Computed values

VCsCl6 in F-43m; r2SCAN meta-GGA; calculated energy band gap 1.14 eV
Al5N2P2Sb in R3m; optB88-vdW; calculated energy band gap 0.00 eV
AlGaZnNi in F-43m; HSE12s; calculated energy band gap 0.00 eV
FeNaS3 in R-3, +2% biaxial strain in the (0001) plane, other dimensions held; HSE06 hybrid DFT; calculated energy band gap 0.00 eV
Sn3As4 in P-43m; r2SCAN meta-GGA; calculated energy band gap 0.77 eV
SnAl2ZnN4 in I-42m; DFT (PBEsol); calculated energy band gap 1.58 eV
Cu2CaO3 in Cmmm; HSE06 hybrid DFT; calculated energy band gap 0.00 eV
Hg4SSe2Te in Pmm2, on the lattice of Cd4SSe2Te; DFT (PBEsol); calculated energy band gap 0.00 eV
AuSn2 in Pnnm; r2SCAN meta-GGA; calculated energy band gap 0.00 eV [measured: AuSn2 (Pbca): band gap = 0 eV (a metal, no gap)]
La3Ag in P4/mmm; DFT (PBEsol); calculated energy band gap 0.00 eV
Ag2ICl in P4/mmm; HSE06 hybrid DFT; calculated energy band gap 1.52 eV
PbSnCaTe3 in Imm2; evGW@r²SCAN; calculated energy band gap 1.31 eV
KBrF6 in R-3; r²SCAN+D4; calculated energy band gap 4.18 eV
tetragonal HfO2; MN15; calculated energy band gap 7.83 eV [measured: HfO2 (phase not stated): band gap = 5.9 eV]
Zr2SbS in R3m, on the lattice of Ti2SbS; HSE12s+SOC; calculated energy band gap 0.00 eV
Cu2Nb in P6/mmm; vdW-DF; calculated energy band gap 0.00 eV
MoW2C2Si in Cm; HSE06 hybrid DFT; calculated energy band gap 0.00 eV
B2NAs in Pmn21; DFT (PBEsol); calculated energy band gap 0.00 eV
TiZr2GeO8 in C222; HLE17; calculated energy band gap 2.66 eV
Zr2S2SeTe in P3m1; HISS+SOC; calculated energy band gap 0.00 eV
pyrite-type PtSb2 in Pa-3; DFT (PBEsol); calculated energy band gap 0.00 eV [measured: band gap = 0.11 eV (single crystal, thermal gap, from intrinsic region 120-300 K, resistivity vs temperature)]
AlIn2Sc2N5 in R3m, at 2 GPa; HSE06 hybrid DFT; calculated energy band gap 2.98 eV
Cs2KRbCa4Sb4 in I4mm, -1.5% uniaxial strain along [100], other dimensions held; DFT-LDA; calculated energy band gap 1.43 eV
CuRhMo3Ti3 in R3; HSE12; calculated energy band gap 0.00 eV
AlZnNO in Pmc21; DFT-LDA; calculated energy band gap 2.00 eV
Ac2Se2Te in P-3m1; HSE06 hybrid DFT; calculated energy band gap 2.63 eV
MgNi2CoC in P4/mmm; r2SCAN meta-GGA; calculated energy band gap 0.00 eV
CuAu-ordered GaAlAs2 in P-4m2, at 4 GPa; HSE06 hybrid DFT; calculated energy band gap 2.03 eV
Al5NiHf in P4/mmm; r2SCAN meta-GGA; calculated energy band gap 0.00 eV
AgTaO3 in C2/m, +1.6% biaxial strain in the (010) plane, other dimensions held; HISS; calculated energy band gap 3.91 eV
InPO4 in I-4; HSE06 hybrid DFT; calculated energy band gap 5.37 eV [measured: InPO4 (orthorhombic, Cmcm): band gap = 4.5 eV]
TiAl3-type InPd3; SCAN; calculated energy band gap 0.00 eV